When NbCuTe2 [P2_1/m] is calculated with MACE-MPA-0 (machine-learned potential), the volume per atom is 22.7 Å³ per atom. When Se substituting for Sn in Ca2SnO4 [Pbam] (1 in 4) is calculated with DFT (PBEsol), the calculated maximum gap around the Fermi energy is 2.364 eV and the calculated HOMO-LUMO gap is 2.364 eV. In the lab, undoped Ca2SnO4 (Pbam) shows a band gap of 5.05 eV.